First-principles data

compound, symmetry, method, ΔEf [eV/atom]
TlTaS3, #62, DFT (PBE), -0.81
barite-type europous sulfate, -, DFT (r2SCAN), -2.35
GdOsB4, #55, DFT (r2SCAN), -0.59
half-Heusler ErNiSb, #216, DFT (r2SCAN), -1.01
CoNi5, #155, DFT (r2SCAN), 0.03
Na2BiRuO6, R-3, DFT (r2SCAN), -1.33
NaCaZn2Ge2, #164, DFT (r2SCAN), -0.35
Eu2CoGa7, #38, DFT (PBE), -0.45